## HfC (Fm3̄m), Ga in solid solution, rich limits set by the pure elements or spontaneous vacancies, ignoring other compounds
r2SCAN results
remark: this method missed its lab check
equilibrium activation energy of diffusion by C vacancies, from its most stable site (Hf-rich): 3.27 eV
equilibrium activation energy of diffusion by C vacancies, from its most stable site (C-rich): 5.09 eV

## TaC (Fm3̄m), Cd in solid solution, rich limits set by the pure elements or spontaneous vacancies, ignoring other compounds
PBEsol on r2SCAN geometries results
remark: the same calculation in r2SCAN missed its lab check
equilibrium activation energy of diffusion by C vacancies, from its most stable site (Ta-rich): 5.32 eV
equilibrium activation energy of diffusion by C vacancies, from its most stable site (C-rich): 6.61 eV

## TiC (Fm3̄m), Bi in solid solution, rich limits set by the pure elements or spontaneous vacancies, ignoring other compounds
r2SCAN results
remark: this method missed its lab check
equilibrium activation energy of diffusion by C vacancies, from its most stable site (Ti-rich): 3.02 eV
equilibrium activation energy of diffusion by C vacancies, from its most stable site (C-rich): 4.52 eV